r2SCAN run on BiAlSbO6 [P-31c] finished: unscreened Drude plasma frequency ħω_p = 2.69 eV, smallest principal Drude plasma energy ħω_p = 2.42 eV, lowest plasmon frequency = 1.44 eV, interband absorption onset energy = 1.16 eV, optical transparency window width ΔE above the plasmon = 0.00 eV, solar absorptivity of the opaque material = 75 %
r2SCAN run on Ca2Pd3Al4Si [P-4m2] finished: unscreened Drude plasma frequency ħω_p = 4.99 eV, smallest principal Drude plasma energy ħω_p = 3.07 eV, lowest plasmon frequency = 13.76 eV, negative of the ratio of the real to the imaginary part of the permittivity at 633 nm = 0.71, solar absorptivity of the opaque material = 31 %, T_vis of a 10 nm film = 31 %
r2SCAN run on HfSb [P63/mmc, No. 194] finished: unscreened Drude plasma frequency ħω_p = 3.54 eV, smallest principal Drude plasma energy ħω_p = 2.62 eV, lowest plasmon frequency = 17.41 eV, solar absorptivity of the opaque material = 52 %, T_vis of a 10 nm film = 33 %, spectral width of the indefinite-permittivity range = 0.00 eV
r2SCAN run on Ta3Nb4Mo [P4/mmm, No. 123] finished: unscreened Drude plasma frequency ħω_p = 7.71 eV, smallest principal Drude plasma energy ħω_p = 6.98 eV, lowest plasmon frequency = 11.52 eV, negative of the ratio of the real to the imaginary part of the permittivity at 633 nm = 0.06, solar absorptivity of the opaque material = 32 %, T_vis of a 10 nm film = 23 %
r2SCAN run on YCo3Si2 [Imma] finished: unscreened Drude plasma frequency ħω_p = 2.74 eV, smallest principal Drude plasma energy ħω_p = 1.90 eV, lowest plasmon frequency = 18.80 eV, negative of the ratio of the real to the imaginary part of the permittivity at 633 nm = 0.05, solar absorptivity of the opaque material = 47 %, T_vis of a 10 nm film = 31 %
r2SCAN+rVV10 run on Sr3BiSe4 [I4/mmm, No. 139] finished: unscreened Drude plasma frequency ħω_p = 4.13 eV, smallest principal Drude plasma energy ħω_p = 0.14 eV, lowest plasmon frequency = 2.15 eV, optical transparency window width ΔE above the plasmon = 0.74 eV, solar absorptivity of the opaque material = 49 %, T_vis of a 10 nm film = 96 %
r2SCAN run on TiVSb [I4/mmm, No. 139] finished: unscreened Drude plasma frequency ħω_p = 2.74 eV, smallest principal Drude plasma energy ħω_p = 2.22 eV, lowest plasmon frequency = 18.36 eV, solar absorptivity of the opaque material = 47 %, T_vis of a 10 nm film = 28 %, spectral width of the indefinite-permittivity range = 0.00 eV
r2SCAN run on YPb2 [Cmcm] finished: unscreened Drude plasma frequency ħω_p = 5.28 eV, smallest principal Drude plasma energy ħω_p = 4.40 eV, lowest plasmon frequency = 13.50 eV, negative of the ratio of the real to the imaginary part of the permittivity at 633 nm = 0.40, solar absorptivity of the opaque material = 34 %, T_vis of a 10 nm film = 25 %